First-principles data

## CsCl-type HfCo
r2SCAN results
absorption of a small sphere in water (400 to 700 nm): 9.8 μm²/μm³
absorption of a small sphere in water (700 to 1350 nm): 8.1 μm²/μm³

## BaCa2Pd2 in No. 12
r2SCAN results
absorption of a small sphere in water (400 to 700 nm): 31 μm²/μm³
absorption of a small sphere in water (700 to 1350 nm): 8.1 μm²/μm³

## ZrRh2 in No. 12
r2SCAN results
absorption of a small sphere in water (400 to 700 nm): 10 μm²/μm³
absorption of a small sphere in water (700 to 1350 nm): 4.7 μm²/μm³

## Ba2PtGa in No. 160
r2SCAN+rVV10 results
absorption of a small sphere in water (400 to 700 nm): 38 μm²/μm³
absorption of a small sphere in water (700 to 1350 nm): 7.4 μm²/μm³

## ZrNiAs in No. 194
r2SCAN results
absorption of a small sphere in water (400 to 700 nm): 14 μm²/μm³
absorption of a small sphere in water (700 to 1350 nm): 6.0 μm²/μm³

## Fe2RhGa in No. 216
r2SCAN results
absorption of a small sphere in water (400 to 700 nm): 14 μm²/μm³
absorption of a small sphere in water (700 to 1350 nm): 5.4 μm²/μm³

## Ti2FeCu in No. 225
r2SCAN results
absorption of a small sphere in water (400 to 700 nm): 12 μm²/μm³
absorption of a small sphere in water (700 to 1350 nm): 6.8 μm²/μm³

## La4SeBr5 in No. 12
r2SCAN+rVV10 results
absorption of a small sphere in water (400 to 700 nm): 33 μm²/μm³
absorption of a small sphere in water (700 to 1350 nm): 13 μm²/μm³

## LaIrSi in P63/mmc
r2SCAN results
absorption of a small sphere in water (400 to 700 nm): 18 μm²/μm³
absorption of a small sphere in water (700 to 1350 nm): 6.5 μm²/μm³

## BaNiGe in No. 12
r2SCAN results
absorption of a small sphere in water (400 to 700 nm): 23 μm²/μm³
absorption of a small sphere in water (700 to 1350 nm): 7.5 μm²/μm³

## BaLa2Zn6 in No. 191
r2SCAN results
absorption of a small sphere in water (400 to 700 nm): 29 μm²/μm³
absorption of a small sphere in water (700 to 1350 nm): 5.2 μm²/μm³

## LaMg3Al8 in P3m1
r2SCAN results
absorption of a small sphere in water (400 to 700 nm): 7.6 μm²/μm³
absorption of a small sphere in water (700 to 1350 nm): 2.2 μm²/μm³

## Ca2IrPdAl4 in No. 38
r2SCAN results
absorption of a small sphere in water (400 to 700 nm): 25 μm²/μm³
absorption of a small sphere in water (700 to 1350 nm): 5.7 μm²/μm³

## CaRhGa4 in No. 63
r2SCAN results
absorption of a small sphere in water (400 to 700 nm): 16 μm²/μm³
absorption of a small sphere in water (700 to 1350 nm): 3.9 μm²/μm³

## CaAu4In in Cmmm
r2SCAN results
absorption of a small sphere in water (400 to 700 nm): 22 μm²/μm³
absorption of a small sphere in water (700 to 1350 nm): 3.8 μm²/μm³

## Sr2Pt4AgZn3 in No. 115
r2SCAN results
absorption of a small sphere in water (400 to 700 nm): 20 μm²/μm³
absorption of a small sphere in water (700 to 1350 nm): 4.8 μm²/μm³